Computed values

## FeAl2Mg2S6 [C2/m]
PET-OMat-S (machine-learned potential) results
isotropic shear modulus μ (Hill approximation): 45.50 GPa
VRH Young's modulus: 113.8 GPa
Hill-averaged Poisson ratio: 0.251
vL (polycrystal): 6.861 km s⁻¹
polycrystalline shear wave velocity: 3.956 km s⁻¹
θD from elastic constants: 497.0 K

## Nb8Si [I4/mmm]
MACE-MPA-0 (machine-learned potential) results
remark: doubtful: the cell is unstable against strain in DFT
isotropic shear modulus μ (Hill approximation): 31.74 GPa
VRH Young's modulus: 89.90 GPa
elastic modulus C11: 217.6 GPa
elastic modulus C12: 181.7 GPa
elastic modulus C13: 137.1 GPa
elastic modulus C33: 262.1 GPa

## Al4PtCo3 [Pmmm]
SevenNet-0 (machine-learned potential) results
remark: doubtful: it relaxed to a cell whose proportions differ from the given one's by over 8%
isotropic shear modulus μ (Hill approximation): 50.12 GPa
VRH Young's modulus: 137.4 GPa
Hill-averaged Poisson ratio: 0.371
vL (polycrystal): 5.517 km s⁻¹
polycrystalline shear wave velocity: 2.500 km s⁻¹
θD from elastic constants: 362.4 K

## Ir3FeHf2 [Cmmm]
PET-OMat-S (machine-learned potential) results
isotropic shear modulus μ (Hill approximation): 70.01 GPa
VRH Young's modulus: 186.6 GPa
Hill-averaged Poisson ratio: 0.333
vL (polycrystal): 4.033 km s⁻¹
polycrystalline shear wave velocity: 2.020 km s⁻¹
θD from elastic constants: 267.9 K